Calculated properties

Within DFT (LDA), nickel substituting for germanium in A15 Cr3Ge (1 out of 8) is found to have a density of states N(E) averaged over approximately E_F ± 0.4 eV of 0.767 states/eV per atom.

A neutral O vacancy (next to 4 La) in La6ZrO12 (R-3) (38-atom cell) was studied in r2SCAN+rVV10, where its density of states N(E) averaged over approximately E_F ± 0.4 eV equals 0.867 states/eV per atom.

A neutral vacancy on the platinum sublattice (site 4 of 4) in ScPt9Sn2 (P4/mmm) (24-site supercell) was studied in DFT-r2SCAN, where its density of states N(E) averaged over approximately E_F ± 0.4 eV equals 0.431 states/eV per atom.

Zr substituting for Y (6-fold site) in Y5In3 (C2/c) (1 in 20) was studied in DFT-r2SCAN (remark: doubtful: the average over energy may be far from the value at the Fermi level itself, and can even change the other way), where its density of states N(E) averaged over approximately E_F ± 0.4 eV equals 0.808 states/eV per atom.

Within HSE06+D3(BJ), bromine substituting for sulfur (site 2 of 4) in Hf4S4SeTe3 (P3m1) (1 out of 12) is found to have a density of states N(E) averaged over approximately E_F ± 0.4 eV of 0.241 states/eV per atom.

Within DFT-HSE06, aluminum substituting for tantalum in AlB2-type tantalum diboride (P6/mmm) (dopant: Al, 12.5%) is found to have a density of states N(E) averaged over approximately E_F ± 0.4 eV of 0.260 states/eV per atom.

Within r2SCAN+rVV10, a neutral vacancy on the copper sublattice in NbCo4Cu (F-43m) (24-site supercell) is found to have a density of states N(E) averaged over approximately E_F ± 0.4 eV of 0.959 states/eV per atom, a spin polarization around the Fermi energy of -50.73 % and a maximum local spin moment of 1.675 μ_B.

Within HSEsol, a neutral vacancy on the carbon sublattice (site 1 of 3) in Nb5WC3N3 (P3m1) (48-site supercell) is found to have a density of states N(E) averaged over approximately E_F ± 0.4 eV of 0.271 states/eV per atom.

Within r2SCAN+D3(BJ), phosphorus substituting for tellurium (site 1 of 2) in Hf2Se3Te (P3m1) (1 out of 8) is found to have a density of states N(E) averaged over approximately E_F ± 0.4 eV of 0.126 states/eV per atom.

Within r2SCAN+SOC, yttrium substituting for gold in Nb3Au2 (I4/mmm) (1 out of 10) is found to have a density of states N(E) averaged over approximately E_F ± 0.4 eV of 0.673 states/eV per atom.

Neutral antisite zinc on the lanthanum sublattice in La2RuZn3 (R-3m) (24-site supercell) was studied in vdW-DF-cx, where its density of states N(E) averaged over approximately E_F ± 0.4 eV equals 0.676 states/eV per atom.

Al substituting for Cu in PtCu3 (Pm-3m) (1 in 24) was studied in DFT-HSE06, where its density of states N(E) averaged over approximately E_F ± 0.4 eV equals 0.191 states/eV per atom.

La2Ir2Pt2P3 (I-4m2) was studied in r2SCAN+rVV10, where its density of states N(E) averaged over approximately E_F ± 0.4 eV equals 0.344 states/eV per atom.

HfPtZn (P-62m) was studied in DFT-PBEsol, where its density of states N(E) averaged over approximately E_F ± 0.4 eV equals 0.570 states/eV per atom, its G_H equals 55.98 GPa, its E_Hill equals 151.3 GPa, its elastic stiffness coefficient c11 equals 260.0 GPa, its elastic stiffness coefficient c12 equals 140.2 GPa and its elastic stiffness coefficient c13 equals 147.7 GPa.

Sc6As3PS2 (C2/m) was studied in rev-vdW-DF2, where its density of states N(E) averaged over approximately E_F ± 0.4 eV equals 0.314 states/eV per atom.

Within DFT-PBEsol, Ca6CuPd2Au3 (Cmmm) is found to have a density of states N(E) averaged over approximately E_F ± 0.4 eV of 0.501 states/eV per atom, a frequency of the highest optical mode at Γ in the computed cell of 224.2 cm-1 and an energy of mixing ΔE_mix (reference states: Ca2PdAu and Ca2CuAu, both in space group P4/mmm) of -4.781 meV/atom.

Within TASK, WSnS3Se (Pmm2) is found to have a density of states N(E) averaged over approximately E_F ± 0.4 eV of 0.307 states/eV per atom.

Neutral antisite yttrium on the barium sublattice in Ba2YHfO6 (Fm-3m) (40-site supercell) was studied in vdW-DF2, where its density of states N(E) averaged over approximately E_F ± 0.4 eV equals 0.726 states/eV per atom.

MgLa2 (Fmmm) was studied in DFT-PBEsol, where its density of states N(E) averaged over approximately E_F ± 0.4 eV equals 1.190 states/eV per atom.

Within DFT-HSE06, cadmium substituting for indium in Ni3AuInBi (P3m1) (1 out of 6) is found to have a density of states N(E) averaged over approximately E_F ± 0.4 eV of 0.368 states/eV per atom.

Within DFT-r2SCAN, neutral antisite silicon on the tellurium sublattice in TaSiTe (P4/nmm) (24-site supercell) is found to have a density of states N(E) averaged over approximately E_F ± 0.4 eV of 0.414 states/eV per atom.

Within DFT-r2SCAN, iron substituting for cobalt in Y2Ru3CoSi4 (P-4m2) (1 out of 4) is found to have a density of states N(E) averaged over approximately E_F ± 0.4 eV of 0.471 states/eV per atom.

Within SG4, Cu6Hf2ZrAs6 (P-31m) is found to have a density of states N(E) averaged over approximately E_F ± 0.4 eV of 0.208 states/eV per atom.

Within DFT-HSE06, a neutral vacancy on the silicon sublattice (3-fold site) in Zr3Ni2Si4 (C2/m) (27-site supercell) is found to have a density of states N(E) averaged over approximately E_F ± 0.4 eV of 0.361 states/eV per atom.